MgRh₂AgB in P4/mmm, tetragonal; PBEsol; DOS near EF (about ±0.2 eV) 0.172 states/eV per atom; G_Hill 65.50 GPa; E_VRH 173.6 GPa; C11 343.4 GPa; C12 114.1 GPa; C13 71.19 GPa